Calculated properties

Compound & Space group & System & Functional & Atomic volume [Å³/atom] \\
\hline
Zn$_{2}$MgAsClI$_{2}$ & Pm & - & DFT-LDA & 28 \\
BaSrPt$_2$Ge$_6$ & Amm2 & -1% [001] uniaxial strain & SOGGA & 20 \\